[MACE-MPA-0 (machine-learned potential)] monoclinic BaCdCu4O6 in #12 (remark: doubtful: the cell and its end members may not have kept one structure): ΔH_mix relative to BaCu2O3 (Cmmm) and CdCu2O3 (Cmmm) = 44.88 meV/atom